- Ir4Ru [I4/m], (110) face, film 4.3 angstroms in thickness: DFT-PBEsol density of states within about 0.2 eV of the Fermi level 1.930 states/eV per atom
- Ni8CoFe3 [Cmmm], neutral cobalt-on-iron antisite defect (next to 1 Co and 11 Ni), 24-atom host supercell: DFT-PBEsol net spin moment of the cell 29.27 μB, largest spin moment on one atom 2.790 μB